Computed values

Within r2SCAN, an ordered alloy with manganese at a site fraction x = 1/8 on the aluminum sublattice of AlN (space group P63mc, no. 186) (WZ structure, P3m1 Al7MnN8 cell, charge state q = 0, (10-10)[-12-10] shear loading, other σij = 0) is found to have a net magnetic moment of the 16-atom cell under a shear strain of 0% of 4 μB, a net magnetic moment of the 16-atom cell under a shear strain of 1.4% of 4 μB, a net magnetic moment of the 16-atom cell under a shear strain of 3.5% of 4 μB, a net magnetic moment of the 16-atom cell under a shear strain of 7% of 4 μB, a net magnetic moment of the 16-atom cell under a shear strain of 10.5% of 4 μB and a net magnetic moment of the 16-atom cell under a shear strain of 14% of 4 μB. Fe (space group Im-3m) (in tension along [100], other stresses relaxed) was studied in PBEsol, where its net magnetic moment M per 1-atom cell at tensile strain ε = 12.5% equals 2.2 μB, its net magnetic moment M per 1-atom cell at tensile strain ε = 15% equals 2.21 μB, its net magnetic moment M per 1-atom cell at tensile strain ε = 16.2% equals 2.22 μB, its net magnetic moment M per 1-atom cell at tensile strain ε = 17.5% equals 2.22 μB, its net magnetic moment M per 1-atom cell at tensile strain ε = 18.6% equals 2.23 μB and its net magnetic moment M per 1-atom cell at tensile strain ε = 20% equals 2.24 μB.